Simulation summary

## m-hafnium dioxide, point defect Co_Hf, charge -1, spin 2, about C1 symmetry, nucleus: Hf with 7 O at 2.04 to 2.26 Å, 3.81 Å from the atom with the most spin
HSE06 results
remark: hardly checked against measurements for such a metal; the isotropic part lacks core polarization
isotropic component of the ¹⁷⁷Hf hyperfine tensor: 6.15 MHz
axial part (A∥ − A_iso)/2 of the ¹⁷⁷Hf hyperfine tensor: 0.53 MHz